DFT results

Compound & Symmetry & System & Functional & Remark & Surface formation energy [J m-2] \\
\hline
(011) silver tetraiodomercurate surface & P2/m & - & r2SCAN+rVV10 & - & 0.20 \\
BaSr2Mg2Cu2P4 & P-3 & (11-22) surface & r2SCAN meta-GGA & may be polar & 0.78 \\
(311) Co1 Ga1 Sn1 surface & F-43m & spin polarization neglected & r2SCAN meta-GGA & - & 1.32 \\
(110) N33 Sc7 Ta1 Ti22 W3 surface & Cm & - & r2SCAN meta-GGA & - & 2.13 \\